Relaxed structures from a DFT study of HCl adsorbed on Si-terminated IrSi(011) (axes b < a < c) precovered with 12.7 F per nm²

They can include metastable forms and reference structures, such as a clean host or a free molecule. Learned potentials proposed many of the starting structures, and made any amorphous part.

A slab (ClF20HIr48Si48), relaxed in rev-vdW-DF2 with the first 48 atoms held:
118
Lattice="13.176 0 0 -5.5698 11.9409 0 0 0 25" pbc="T T F"
Si 6.923 2.416 6
Si -0.296 2.818 6
Si 2.237 5.401 6
Si 8.194 5.803 6
Si -2.449 8.386 6
Si 3.507 8.788 6
Si 6.04 11.371 6
Si -1.179 11.774 6
Ir 0.398 0.6 6.788
Ir 4.62 2.107 6.788
Ir 8.888 3.585 6.788
Ir -0.066 5.092 6.788
Ir 4.201 6.571 6.788
Ir 8.423 8.078 6.788
Ir -0.485 9.556 6.788
Ir 3.737 11.063 6.788
Ir 6.696 0.194 7.05
Ir 10.963 1.672 7.05
Ir 2.009 3.179 7.05
Ir 6.277 4.657 7.05
Ir -2.677 6.164 7.05
Ir 1.59 7.643 7.05
Ir 5.812 9.15 7.05
Ir -3.096 10.628 7.05
Si 2.703 0.961 7.837
Si 8.66 1.364 7.837
Si 11.193 3.947 7.837
Si 3.973 4.349 7.837
Si 6.506 6.932 7.837
Si -0.713 7.334 7.837
Si 1.82 9.917 7.837
Si 7.777 10.319 7.837
Si 12.434 0.724 8.916
Si 5.215 1.126 8.916
Si 7.747 3.709 8.916
Si 0.528 4.111 8.916
Si 3.061 6.694 8.916
Si 9.018 7.096 8.916
Si -1.625 9.68 8.916
Si 4.331 10.082 8.916
Ir 10.131 0.415 9.704
Ir 1.222 1.894 9.704
Ir 5.444 3.401 9.704
Ir 9.712 4.879 9.704
Ir 0.758 6.386 9.704
Ir 5.025 7.864 9.704
Ir -3.929 9.371 9.704
Ir 0.339 10.849 9.704
Ir 7.48 1.493 9.843
Ir 7.127 5.91 9.84
Ir 2.807 4.471 9.924
Ir 6.612 10.421 9.911
Ir -2.27 11.913 9.899
Ir 11.782 2.967 9.967
Ir -1.893 7.46 9.99
Ir 2.456 8.948 10.01
Si 9.448 2.652 10.634
Si 7.298 8.203 10.64
Si -1.234 5.295 10.706
Si 4.92 5.591 10.698
Si 0.164 8.633 10.661
Si 2.609 11.292 10.675
Si -4.581 11.598 10.703
Si 3.633 2.245 10.751
Si -0.01 1.966 11.811
Si 1.234 5.232 11.845
Si 5.119 11.229 11.804
Si 3.809 7.85 11.93
Si -0.932 10.855 11.91
Si -3.289 8.059 12.012
Ir 9.751 5.484 12.235
Ir 1.38 7.466 12.399
Ir -3.28 10.469 12.355
Ir 10.803 1.594 12.463
Ir 2.088 2.987 12.484
Ir 5.503 3.759 12.532
Ir 3.485 5.567 12.456
Ir 5.837 9.073 12.535
Ir 3.194 10.106 12.542
Ir 1.069 11.84 12.536
Ir 8.186 2.794 12.57
Ir -0.755 4.077 12.57
Ir -1.091 8.615 12.554
Ir 4.089 1.132 12.706
Ir 7.816 7.277 12.688
Ir 7.418 11.713 12.72
Si 7.456 4.919 13.29
Si 10.171 3.619 13.622
Si 8.068 9.51 13.607
Si 6.206 1.853 13.692
Si 1.304 1.225 14.004
Si 3.71 3.649 14.172
F -0.329 5.396 14.45
Si 0.418 6.902 14.459
F 3.857 11.194 14.505
Si 10.315 0.666 14.568
Si 5.285 8.407 14.739
Si 0.879 10.94 14.705
F 1.407 9.415 14.797
F 2.315 0.386 14.936
F 7.616 5.018 14.892
F 3.392 5.092 14.91
F -0.903 7.797 14.868
F 3.726 8.145 14.989
F 0.435 2.053 15.08
F -0.659 10.845 15.145
F 10.358 3.943 15.171
F 5.981 7.024 15.152
F 8.352 9.403 15.179
F 6.373 2.019 15.27
F 11.598 0.17 15.379
F 3.796 2.739 15.485
F 9.435 1.491 15.599
F 1.25 6.801 15.8
F 5.687 9.434 15.895
F 1.634 11.607 15.929
H 7.249 10.624 17.326
Cl -5.075 11.379 17.937

A slab (ClF20HIr48Si48), relaxed in rev-vdW-DF2 with the first 48 atoms held:
118
Lattice="13.176 0 0 -5.5698 11.9409 0 0 0 25" pbc="T T F"
Si 6.923 2.416 6
Si -0.296 2.818 6
Si 2.237 5.401 6
Si 8.194 5.803 6
Si -2.449 8.386 6
Si 3.507 8.788 6
Si 6.04 11.371 6
Si -1.179 11.774 6
Ir 0.398 0.6 6.788
Ir 4.62 2.107 6.788
Ir 8.888 3.585 6.788
Ir -0.066 5.092 6.788
Ir 4.201 6.571 6.788
Ir 8.423 8.078 6.788
Ir -0.485 9.556 6.788
Ir 3.737 11.063 6.788
Ir 6.696 0.194 7.05
Ir 10.963 1.672 7.05
Ir 2.009 3.179 7.05
Ir 6.277 4.657 7.05
Ir -2.677 6.164 7.05
Ir 1.59 7.643 7.05
Ir 5.812 9.15 7.05
Ir -3.096 10.628 7.05
Si 2.703 0.961 7.837
Si 8.66 1.364 7.837
Si 11.193 3.947 7.837
Si 3.973 4.349 7.837
Si 6.506 6.932 7.837
Si -0.713 7.334 7.837
Si 1.82 9.917 7.837
Si 7.777 10.319 7.837
Si 12.434 0.724 8.916
Si 5.215 1.126 8.916
Si 7.747 3.709 8.916
Si 0.528 4.111 8.916
Si 3.061 6.694 8.916
Si 9.018 7.096 8.916
Si -1.625 9.68 8.916
Si 4.331 10.082 8.916
Ir 10.131 0.415 9.704
Ir 1.222 1.894 9.704
Ir 5.444 3.401 9.704
Ir 9.712 4.879 9.704
Ir 0.758 6.386 9.704
Ir 5.025 7.864 9.704
Ir -3.929 9.371 9.704
Ir 0.339 10.849 9.704
Ir 7.126 5.909 9.84
Ir 7.486 1.492 9.859
Ir 2.811 4.469 9.926
Ir 6.609 10.422 9.91
Ir -2.284 11.912 9.892
Ir 11.788 2.97 9.963
Ir -1.877 7.481 10.041
Ir 2.454 8.946 10.013
Si 9.463 2.648 10.617
Si 7.292 8.206 10.631
Si -1.232 5.298 10.725
Si 4.922 5.585 10.71
Si 0.178 8.634 10.678
Si 2.613 11.282 10.675
Si -4.595 11.598 10.708
Si 3.643 2.234 10.763
Si 0 1.954 11.797
Si 1.248 5.236 11.827
Si -0.988 10.911 11.833
Si 5.111 11.243 11.812
Si 3.797 7.855 11.91
Si -3.276 8.133 11.989
Ir 9.794 5.537 12.223
Ir 1.37 7.467 12.429
Ir -3.299 10.523 12.387
Ir 10.805 1.621 12.456
Ir 8.201 2.935 12.528
Ir 2.099 2.984 12.491
Ir 3.482 5.58 12.468
Ir 5.825 9.088 12.548
Ir 1.025 11.793 12.516
Ir 5.511 3.793 12.556
Ir -0.711 4.056 12.569
Ir -1.081 8.693 12.571
Ir 3.176 10.1 12.556
Ir 4.122 1.176 12.742
Ir 7.843 7.327 12.681
Ir 7.399 11.727 12.733
Si 7.417 5.016 13.307
Si 6.33 1.856 13.636
Si 10.205 3.664 13.606
Si 8.043 9.531 13.642
Si 1.267 1.257 14.02
Si 3.72 3.647 14.189
Si 0.373 6.738 14.44
F 0.109 5.09 14.545
F 3.796 11.282 14.464
Si 10.324 0.697 14.557
F -1.2 7.139 14.646
F -0.195 9.481 14.57
Si 5.136 8.452 14.72
Si 0.54 10.972 14.65
F 3.276 5.045 14.944
F 7.579 5.187 14.902
F 3.539 8.533 14.938
F 2.239 0.428 14.993
F 0.364 2.096 15.06
F 5.5 6.936 15.079
F 6.593 1.929 15.216
F 10.369 3.998 15.156
F 8.344 9.44 15.211
F 11.593 0.106 15.333
F -0.64 11.755 15.396
F 3.913 2.733 15.488
F 9.505 1.527 15.635
F 1.652 10.71 15.745
F 1.076 7.066 15.821
F 5.711 9.324 15.927
H 7.218 10.582 17.357
Cl -5.203 11.409 18.004

A slab (F20Ir48Si48), relaxed in rev-vdW-DF2 with the first 48 atoms held:
116
Lattice="13.176 0 0 -5.5698 11.9409 0 0 0 25" pbc="T T F"
Si 6.923 2.416 6
Si -0.296 2.818 6
Si 2.237 5.401 6
Si 8.194 5.803 6
Si -2.449 8.386 6
Si 3.507 8.788 6
Si 6.04 11.371 6
Si -1.179 11.774 6
Ir 0.398 0.6 6.788
Ir 4.62 2.107 6.788
Ir 8.888 3.585 6.788
Ir -0.066 5.092 6.788
Ir 4.201 6.571 6.788
Ir 8.423 8.078 6.788
Ir -0.485 9.556 6.788
Ir 3.737 11.063 6.788
Ir 6.696 0.194 7.05
Ir 10.963 1.672 7.05
Ir 2.009 3.179 7.05
Ir 6.277 4.657 7.05
Ir -2.677 6.164 7.05
Ir 1.59 7.643 7.05
Ir 5.812 9.15 7.05
Ir -3.096 10.628 7.05
Si 2.703 0.961 7.837
Si 8.66 1.364 7.837
Si 11.193 3.947 7.837
Si 3.973 4.349 7.837
Si 6.506 6.932 7.837
Si -0.713 7.334 7.837
Si 1.82 9.917 7.837
Si 7.777 10.319 7.837
Si 12.434 0.724 8.916
Si 5.215 1.126 8.916
Si 7.747 3.709 8.916
Si 0.528 4.111 8.916
Si 3.061 6.694 8.916
Si 9.018 7.096 8.916
Si -1.625 9.68 8.916
Si 4.331 10.082 8.916
Ir 10.131 0.415 9.704
Ir 1.222 1.894 9.704
Ir 5.444 3.401 9.704
Ir 9.712 4.879 9.704
Ir 0.758 6.386 9.704
Ir 5.025 7.864 9.704
Ir -3.929 9.371 9.704
Ir 0.339 10.849 9.704
Ir 7.48 1.493 9.844
Ir 7.127 5.91 9.841
Ir 2.807 4.472 9.925
Ir 6.612 10.421 9.91
Ir -2.27 11.913 9.899
Ir 11.782 2.967 9.966
Ir -1.893 7.46 9.991
Ir 2.456 8.948 10.01
Si 9.45 2.651 10.633
Si 7.299 8.202 10.644
Si -1.234 5.296 10.706
Si 4.92 5.591 10.698
Si 0.164 8.634 10.661
Si 2.609 11.292 10.675
Si -4.581 11.598 10.702
Si 3.632 2.245 10.751
Si -0.011 1.967 11.81
Si 1.232 5.232 11.846
Si 5.119 11.229 11.804
Si 3.808 7.849 11.931
Si -0.934 10.858 11.912
Si -3.289 8.06 12.015
Ir 9.75 5.485 12.235
Ir 1.38 7.466 12.399
Ir -3.281 10.47 12.356
Ir 10.804 1.593 12.464
Ir 2.088 2.987 12.482
Ir 5.506 3.763 12.532
Ir 3.484 5.566 12.454
Ir 5.836 9.071 12.53
Ir 3.195 10.106 12.543
Ir 1.07 11.839 12.537
Ir 8.185 2.797 12.566
Ir -0.756 4.077 12.57
Ir -1.09 8.617 12.555
Ir 4.09 1.134 12.706
Ir 7.817 7.282 12.696
Ir 7.417 11.714 12.717
Si 7.457 4.922 13.295
Si 10.169 3.618 13.62
Si 8.063 9.517 13.615
Si 6.21 1.853 13.691
Si 1.31 1.221 13.997
Si 3.713 3.648 14.169
F -0.334 5.401 14.449
Si 0.419 6.904 14.459
F 3.86 11.196 14.505
Si 10.323 0.665 14.573
Si 5.285 8.399 14.737
Si 0.89 10.934 14.703
F 1.44 9.417 14.799
F 2.303 0.376 14.947
F 7.62 5.007 14.898
F 3.394 5.09 14.909
F -0.897 7.804 14.873
F 3.734 8.071 14.966
F 0.443 2.05 15.077
F -0.649 10.817 15.141
F 10.359 3.943 15.169
F 6.029 7.04 15.153
F 8.34 9.433 15.188
F 6.37 2.021 15.269
F 11.604 0.18 15.39
F 3.795 2.737 15.482
F 9.436 1.493 15.597
F 1.25 6.797 15.8
F 5.637 9.447 15.878
F 1.629 11.613 15.931
